Computed values

IrI2Cl (P-1, no. 2) | r2SCAN+rVV10 | calculated band gap 1.51 eV
Mg5GeSb2 (R-3m, no. 166) | HSE06 hybrid DFT | calculated band gap 0.56 eV
BaGaH5 (R32, no. 155) | DFT (PBE) | calculated band gap 2.75 eV
Rb2Li2GeO4 (P-1, no. 2) | HSE06 hybrid DFT | calculated band gap 5.23 eV
KSbBr2Cl2 (P2/c) | r2SCAN+rVV10 | calculated band gap 3.15 eV
Ba4Zn5As2O6 (I4/mmm, no. 139) | r2SCAN meta-GGA | calculated band gap 0.00 eV
Tl3SbTe3 (P1, no. 1) | r2SCAN+rVV10 | calculated band gap 0.64 eV
LaYO2Se (P3m1, no. 156) | r2SCAN meta-GGA | calculated band gap 2.72 eV
Ag3SnF7 (Cm, no. 8) | HSE06 hybrid DFT | calculated band gap 2.88 eV
sodium telluride (Fm-3m, no. 225), start: r²SCAN | GW (G₀W₀@r2SCAN) | calculated band gap 4.01 eV
NaLi4 (I4/m) | r2SCAN meta-GGA | calculated band gap 0.00 eV
TiGe2O6 (C2, no. 5) | r2SCAN meta-GGA | calculated band gap 4.86 eV
CdSb2Po2I4 (P3m1, no. 156) | HSE06+D3 | calculated band gap 0.84 eV
Rb2CdO2 (Pbcn, no. 60) | HSE06 hybrid DFT | calculated band gap 2.68 eV
zinc phosphorus trisulfide (C2/m, no. 12) | HSE06+D3 | calculated band gap 3.30 eV [measured: optical gap = 3.4 eV]
PtCuBe2 (P4/mmm, no. 123) | DFT (PBEsol) | calculated band gap 0.00 eV
AuC4N3 (P21/m, no. 11) | HSE06 hybrid DFT | calculated band gap 3.15 eV
BaN (C2/m, no. 12) | r2SCAN+D3 | calculated band gap 0.68 eV
CaPd2Sn (Fm-3m, no. 225) | DFT (PBEsol) | calculated band gap 0.00 eV
NaAgBr2 (P4/mmm, no. 123) | r2SCAN meta-GGA | calculated band gap 1.62 eV
dithionitronium hexafluoroarsenate (C2/m, no. 12) | HSE06 hybrid DFT | calculated band gap 3.36 eV
K2NaInP2 (Ibam) | HSE06 hybrid DFT | calculated band gap 1.90 eV
Na3Li4Mg3Cl13 (P63, no. 173) | HSE06 hybrid DFT | calculated band gap 6.23 eV
Na4CuAgAs2 (Pmma, no. 51) | HSE06 hybrid DFT | calculated band gap 1.15 eV
TiO(OH)2 (Imm2) | r2SCAN+rVV10 | calculated band gap 2.75 eV
KRu2As2 (I4/mmm) | r2SCAN meta-GGA | calculated band gap 0.00 eV
Na2NbO2N (Cmc21) | HSE06 hybrid DFT | calculated band gap 4.21 eV
Ge3(BO3)2 (R-3c, no. 167) | DD-r2SCANH with spin-orbit coupling | calculated band gap 5.31 eV
InSn2Cl5 (P21/c, no. 14) | r2SCAN meta-GGA | calculated band gap 3.07 eV
Tl2GeAs2 (Ibam) | HSE06 hybrid DFT | calculated band gap 0.00 eV
BaNiAs (P63/mmc, no. 194) | r2SCAN meta-GGA | calculated band gap 0.00 eV
BaPbBr2F2 (P4mm, no. 99) | DD-r2SCANH with spin-orbit coupling | calculated band gap 4.82 eV